DFT results

crystal & functional & density of electronic states g(E) within roughly 0.4 eV on either side of the Fermi level [states/eV per atom] \\
\hline
AlB2-type vanadium diboride & DFT (LDA) & 0.402 \\